Simulation summary

At the PBE level, the (010) surface of Ga3AlN2P2 in Cm (8.8 Å film) shows an electron affinity χ of 3.92 eV.